| Crystal | System | Method | Remark | Result |
|---|---|---|---|---|
| O-site vacancy in 1:5 In:Zn amorphous oxide (cation atomic ratio) | N = 150 atoms, sample 6 | DD-PBE0 + transition-state theory with r²SCAN prefactors | a learned potential made the glass; not checked against measurements | log10 of the defect's diffusivity in cm²/s (charge +2, at 100 °C) -16.2; log10 of the defect's diffusivity in cm²/s (charge +2, at 200 °C) -13.2; log10 of the defect's diffusivity in cm²/s (charge +2, at 300 °C) -11.3; log10 of the defect's diffusivity in cm²/s (charge +2, at 400 °C) -10.0 |
| amorphous gallium zinc oxide (Ga:Zn = 1:5 in atomic ratio) with interstitial hydrogen | mean of the samples | HSE06 (relaxed in HSE06) + transition-state theory with r²SCAN prefactors | a learned potential made the glass; the activation energy is too high, to judge by measurements | log10 of the defect's diffusivity in cm²/s (at 100 °C, Fermi level at the conduction band minimum, with trapping at charge -1) -18.0; log10 of the defect's diffusivity in cm²/s (at 200 °C, Fermi level at the conduction band minimum, with trapping at charge -1) -14.4; log10 of the defect's diffusivity in cm²/s (at 300 °C, Fermi level at the conduction band minimum, with trapping at charge -1) -12.1; log10 of the defect's diffusivity in cm²/s (at 400 °C, Fermi level at the conduction band minimum, with trapping at charge -1) -10.5 |
| oxygen vacancy in amorphous In–Ga–Zn–O (In:Ga:Zn = 1:3:2) | N = 168 atoms, sample 2 | HSE06 + transition-state theory with r²SCAN prefactors | a learned potential made the glass; not checked against measurements | log10 of the defect's diffusivity in cm²/s (at 100 °C, Fermi level at the conduction band minimum, with trapping at charge 0) -27.3; log10 of the defect's diffusivity in cm²/s (at 200 °C, Fermi level at the conduction band minimum, with trapping at charge 0) -21.7; log10 of the defect's diffusivity in cm²/s (at 300 °C, Fermi level at the conduction band minimum, with trapping at charge 0) -18.1; log10 of the defect's diffusivity in cm²/s (at 400 °C, Fermi level at the conduction band minimum, with trapping at charge 0) -15.5 |
| amorphous indium zinc oxide (In:Zn = 1:2 in atomic ratio) with interstitial hydrogen | N = 156 atoms, sample 3 | DD-PBE0 + transition-state theory with r²SCAN prefactors | a learned potential made the glass; the activation energy is too high, to judge by measurements | log10 of the defect's diffusivity in cm²/s (charge +1, at 100 °C) -20.2; log10 of the defect's diffusivity in cm²/s (charge +1, at 200 °C) -16.0; log10 of the defect's diffusivity in cm²/s (charge +1, at 300 °C) -13.2; log10 of the defect's diffusivity in cm²/s (charge +1, at 400 °C) -11.3 |
| H interstitial defect in a low-density amorphous InGaZnO<sub>4</sub> network (5.24 g cm⁻³) | N = 168 atoms, sample 1 | HSE06 (relaxed in HSE06) + transition-state theory with r²SCAN prefactors | a learned potential made the glass; the activation energy is too high, to judge by measurements | log10 of the defect's diffusivity in cm²/s (charge +1, at 100 °C) -17.6; log10 of the defect's diffusivity in cm²/s (charge +1, at 200 °C) -14.2; log10 of the defect's diffusivity in cm²/s (charge +1, at 300 °C) -11.9; log10 of the defect's diffusivity in cm²/s (charge +1, at 400 °C) -10.3 |
| interstitial H in amorphous In-Ga-Zn oxide (In:Ga:Zn = 1:3:6) | 154-atom sample no. 1 | HSE06 + transition-state theory with r²SCAN prefactors | a learned potential made the glass; the activation energy is too high, to judge by measurements | log10 of the defect's diffusivity in cm²/s (charge +1, at 100 °C) -17.6; log10 of the defect's diffusivity in cm²/s (charge +1, at 200 °C) -14.1; log10 of the defect's diffusivity in cm²/s (charge +1, at 300 °C) -11.9; log10 of the defect's diffusivity in cm²/s (charge +1, at 400 °C) -10.4 |
| oxygen vacancy in amorphous In–Ga–Zn–O (In:Ga:Zn = 2:1:1) | N = 171 atoms, sample 7 | HSE06 (relaxed in HSE06) + transition-state theory with r²SCAN prefactors | a learned potential made the glass; not checked against measurements; corrected for the glass's own relaxation | log10 of the defect's diffusivity in cm²/s (charge +2, at 100 °C) -18.1; log10 of the defect's diffusivity in cm²/s (charge +2, at 200 °C) -14.6; log10 of the defect's diffusivity in cm²/s (charge +2, at 300 °C) -12.4; log10 of the defect's diffusivity in cm²/s (charge +2, at 400 °C) -10.9 |
| amorphous indium gallium oxide (In:Ga = 3:1 in atomic ratio) with interstitial hydrogen | N = 180 atoms, sample 4 | r²SCAN + transition-state theory | a learned potential made the glass; the activation energy is too high, to judge by measurements | log10 of the defect's diffusivity in cm²/s (charge +1, at 100 °C) -15.4; log10 of the defect's diffusivity in cm²/s (charge +1, at 200 °C) -12.6; log10 of the defect's diffusivity in cm²/s (charge +1, at 300 °C) -10.7; log10 of the defect's diffusivity in cm²/s (charge +1, at 400 °C) -9.4 |
| H interstitial in 4:2:3 (In:Ga:Zn) amorphous In-Ga-Zn oxide | mean of the samples | DD-PBE0 + transition-state theory with r²SCAN prefactors | a learned potential made the glass; the activation energy is too high, to judge by measurements | log10 of the defect's diffusivity in cm²/s (charge +1, at 100 °C) -20.2; log10 of the defect's diffusivity in cm²/s (charge +1, at 200 °C) -16.1; log10 of the defect's diffusivity in cm²/s (charge +1, at 300 °C) -13.4; log10 of the defect's diffusivity in cm²/s (charge +1, at 400 °C) -11.5 |
| vacant O site in amorphous Ga<sub>2</sub>O<sub>3</sub> | N = 180 atoms, sample 2 | DD-PBE0 + transition-state theory with r²SCAN prefactors | a learned potential made the glass; not checked against measurements | log10 of the defect's diffusivity in cm²/s (at 100 °C, Fermi level at the conduction band minimum, with trapping at charge 0) -48.7; log10 of the defect's diffusivity in cm²/s (at 200 °C, Fermi level at the conduction band minimum, with trapping at charge 0) -38.6; log10 of the defect's diffusivity in cm²/s (at 300 °C, Fermi level at the conduction band minimum, with trapping at charge 0) -32.0; log10 of the defect's diffusivity in cm²/s (at 400 °C, Fermi level at the conduction band minimum, with trapping at charge 0) -27.3 |
| an O vacancy in amorphous In-Ga-Zn oxide (In:Ga:Zn = 1:2:1) | 171-atom sample no. 2 | DD-PBE0 + transition-state theory with r²SCAN prefactors | a learned potential made the glass; not checked against measurements; corrected for the glass's own relaxation | log10 of the defect's diffusivity in cm²/s (at 100 °C, Fermi level at the conduction band minimum, with trapping at charge 0) -24.3; log10 of the defect's diffusivity in cm²/s (at 200 °C, Fermi level at the conduction band minimum, with trapping at charge 0) -19.5; log10 of the defect's diffusivity in cm²/s (at 300 °C, Fermi level at the conduction band minimum, with trapping at charge 0) -16.4; log10 of the defect's diffusivity in cm²/s (at 400 °C, Fermi level at the conduction band minimum, with trapping at charge 0) -14.1 |
| interstitial H in amorphous In-Ga-Zn oxide (In:Ga:Zn = 1:1:2) | 162-atom sample no. 8 | r²SCAN + transition-state theory | a learned potential made the glass; the activation energy is too high, to judge by measurements | log10 of the defect's diffusivity in cm²/s (at 100 °C, Fermi level at the conduction band minimum, with trapping at charge -1) -16.3; log10 of the defect's diffusivity in cm²/s (at 200 °C, Fermi level at the conduction band minimum, with trapping at charge -1) -13.2; log10 of the defect's diffusivity in cm²/s (at 300 °C, Fermi level at the conduction band minimum, with trapping at charge -1) -11.2; log10 of the defect's diffusivity in cm²/s (at 400 °C, Fermi level at the conduction band minimum, with trapping at charge -1) -9.8 |
| amorphous gallium zinc oxide (Ga:Zn = 1:2 in atomic ratio) with interstitial hydrogen | N = 156 atoms, sample 5 | r²SCAN + transition-state theory | a learned potential made the glass; the activation energy is too high, to judge by measurements | log10 of the defect's diffusivity in cm²/s (at 100 °C, Fermi level at the conduction band minimum, with trapping at charge -1) -19.5; log10 of the defect's diffusivity in cm²/s (at 200 °C, Fermi level at the conduction band minimum, with trapping at charge -1) -15.9; log10 of the defect's diffusivity in cm²/s (at 300 °C, Fermi level at the conduction band minimum, with trapping at charge -1) -13.5; log10 of the defect's diffusivity in cm²/s (at 400 °C, Fermi level at the conduction band minimum, with trapping at charge -1) -11.7 |
| amorphous gallium zinc oxide (Ga:Zn = 1:1 in atomic ratio) with interstitial hydrogen | N = 162 atoms, sample 1 | HSE06 + transition-state theory with r²SCAN prefactors | a learned potential made the glass; the activation energy is too high, to judge by measurements | log10 of the defect's diffusivity in cm²/s (charge +1, at 100 °C) -18.0; log10 of the defect's diffusivity in cm²/s (charge +1, at 200 °C) -14.3; log10 of the defect's diffusivity in cm²/s (charge +1, at 300 °C) -11.9; log10 of the defect's diffusivity in cm²/s (charge +1, at 400 °C) -10.2 |
| interstitial H in amorphous In-Ga-Zn oxide (In:Ga:Zn = 2:2:1) | 168-atom sample no. 3 | DD-PBE0 + transition-state theory with r²SCAN prefactors | a learned potential made the glass; the activation energy is too high, to judge by measurements | log10 of the defect's diffusivity in cm²/s (at 300 °C, Fermi level at the conduction band minimum, with trapping at charge -1) -12.7; log10 of the defect's diffusivity in cm²/s (at 400 °C, Fermi level at the conduction band minimum, with trapping at charge -1) -11.1 |
| an O vacancy in amorphous In-Ga oxide (In:Ga = 1:1) | 180-atom sample no. 7 | r²SCAN + transition-state theory | a learned potential made the glass; not checked against measurements; corrected for the glass's own relaxation | log10 of the defect's diffusivity in cm²/s (at 100 °C, Fermi level at the conduction band minimum, with trapping at charge 0) -19.6; log10 of the defect's diffusivity in cm²/s (at 200 °C, Fermi level at the conduction band minimum, with trapping at charge 0) -16.0; log10 of the defect's diffusivity in cm²/s (at 300 °C, Fermi level at the conduction band minimum, with trapping at charge 0) -13.8; log10 of the defect's diffusivity in cm²/s (at 400 °C, Fermi level at the conduction band minimum, with trapping at charge 0) -12.2 |
| an O vacancy in amorphous Ga-Zn oxide (Ga:Zn = 5:1) | mean over samples | DD-PBE0 + transition-state theory with r²SCAN prefactors | a learned potential made the glass; not checked against measurements | log10 of the defect's diffusivity in cm²/s (charge +2, at 100 °C) -23.6; log10 of the defect's diffusivity in cm²/s (charge +2, at 200 °C) -18.9; log10 of the defect's diffusivity in cm²/s (charge +2, at 300 °C) -15.8; log10 of the defect's diffusivity in cm²/s (charge +2, at 400 °C) -13.7 |
| oxygen vacancy in amorphous In–Ga–Zn–O (In:Ga:Zn = 2:1:3) | N = 162 atoms, sample 6 | HSE06 + transition-state theory with r²SCAN prefactors | a learned potential made the glass; not checked against measurements | log10 of the defect's diffusivity in cm²/s (at 200 °C, Fermi level at the conduction band minimum, with trapping at charge 0) -15.2 |
| O-site vacancy in 2:1 Ga:Zn amorphous oxide (cation atomic ratio) | mean of the samples | DD-PBE0 + transition-state theory with r²SCAN prefactors | a learned potential made the glass; not checked against measurements | log10 of the defect's diffusivity in cm²/s (at 100 °C, Fermi level at the conduction band minimum, with trapping at charge 0) -45.3; log10 of the defect's diffusivity in cm²/s (at 200 °C, Fermi level at the conduction band minimum, with trapping at charge 0) -35.9; log10 of the defect's diffusivity in cm²/s (at 300 °C, Fermi level at the conduction band minimum, with trapping at charge 0) -29.7; log10 of the defect's diffusivity in cm²/s (at 400 °C, Fermi level at the conduction band minimum, with trapping at charge 0) -25.4 |
| O-site vacancy in 1:1 In:Zn amorphous oxide (cation atomic ratio) | N = 162 atoms, sample 1 | r²SCAN + transition-state theory | a learned potential made the glass; not checked against measurements; corrected for the glass's own relaxation | log10 of the defect's diffusivity in cm²/s (at 100 °C, Fermi level at the conduction band minimum, with trapping at charge 0) -15.4; log10 of the defect's diffusivity in cm²/s (at 200 °C, Fermi level at the conduction band minimum, with trapping at charge 0) -12.6; log10 of the defect's diffusivity in cm²/s (at 300 °C, Fermi level at the conduction band minimum, with trapping at charge 0) -10.8; log10 of the defect's diffusivity in cm²/s (at 400 °C, Fermi level at the conduction band minimum, with trapping at charge 0) -9.5 |
| H interstitial in 4:1:1 (In:Ga:Zn) amorphous In-Ga-Zn oxide | mean of the samples | r²SCAN + transition-state theory | a learned potential made the glass; the activation energy is too high, to judge by measurements | log10 of the defect's diffusivity in cm²/s (at 100 °C, Fermi level at the conduction band minimum, with trapping at charge -1) -18.6; log10 of the defect's diffusivity in cm²/s (at 200 °C, Fermi level at the conduction band minimum, with trapping at charge -1) -15.0; log10 of the defect's diffusivity in cm²/s (at 300 °C, Fermi level at the conduction band minimum, with trapping at charge -1) -12.7; log10 of the defect's diffusivity in cm²/s (at 400 °C, Fermi level at the conduction band minimum, with trapping at charge -1) -11.0 |
| O-site vacancy in 2:1 In:Zn amorphous oxide (cation atomic ratio) | mean of the samples | DD-PBE0 + transition-state theory with r²SCAN prefactors | a learned potential made the glass; not checked against measurements | log10 of the defect's diffusivity in cm²/s (charge +2, at 100 °C) -16.0; log10 of the defect's diffusivity in cm²/s (charge +2, at 200 °C) -12.8; log10 of the defect's diffusivity in cm²/s (charge +2, at 300 °C) -10.7; log10 of the defect's diffusivity in cm²/s (charge +2, at 400 °C) -9.3 |
| oxygen vacancy in amorphous In–Ga–Zn–O (In:Ga:Zn = 5:1:6) | N = 162 atoms, sample 6 | HSE06 + transition-state theory with r²SCAN prefactors | a learned potential made the glass; not checked against measurements | log10 of the defect's diffusivity in cm²/s (charge +2, at 100 °C) -13.3; log10 of the defect's diffusivity in cm²/s (charge +2, at 200 °C) -10.8; log10 of the defect's diffusivity in cm²/s (charge +2, at 300 °C) -9.2; log10 of the defect's diffusivity in cm²/s (charge +2, at 400 °C) -8.2 |
| oxygen vacancy in amorphous In–Ga–Zn–O (In:Ga:Zn = 3:2:1) | N = 174 atoms, sample 4 | HSE06 + transition-state theory with r²SCAN prefactors | a learned potential made the glass; not checked against measurements; corrected for the glass's own relaxation; a lower path may be missing | log10 of the defect's diffusivity in cm²/s (charge +2, at 100 °C) -22.4; log10 of the defect's diffusivity in cm²/s (charge +2, at 200 °C) -17.9; log10 of the defect's diffusivity in cm²/s (charge +2, at 300 °C) -15.0; log10 of the defect's diffusivity in cm²/s (charge +2, at 400 °C) -12.9 |